With DFT-LDA, we obtain for SiO$_{2}$ (silica) (space group C2/m) a relative energy (anatase structure taken as zero) of 58.28 meV atom⁻¹.

With GFN1-xTB (tight binding), we obtain for anatase (titanium dioxide) (input structure in space group C2/c) a relative energy (anatase structure taken as zero) of 0.000 meV atom⁻¹.

With SevenNet-0+D3(BJ) (machine-learned potential), we obtain for fluorite hafnium oxide a relative energy (anatase structure taken as zero) of 18.77 meV atom⁻¹.